Simulation summary

[LAK] Cd₄Hg₂Se₃Te₃ (Pm), neutral mercury vacancy (site 2 of 2), 24-site supercell, all Δμ = 0 relative to the elemental phases (remark: doubtful: it includes the strain energy of another functional's geometry): E_form = 1.17 eV
[r2SCAN meta-GGA] ordered Cd₀.₅Hg₀.₅Se₀.₅Te₀.₅ (P3m1), neutral antisite tellurium on the cadmium sublattice (next to 4 Se), 32-site supercell, all Δμ = 0 relative to the elemental phases: E_form = 2.47 eV
[r2SCAN meta-GGA] magnesium beryllium nitride (MgBe₂N₂) (P-3m1), neutral nitrogen vacancy, 45-site supercell, all Δμ = 0 relative to the elemental phases: E_form = 6.60 eV
[PET-OMat-S (machine-learned potential)] intermetallic HfTa₂Cr₈Al (P3m1), neutral chromium vacancy (site 1 of 4), 36-site supercell, all Δμ = 0 relative to the elemental phases: E_form = 2.93 eV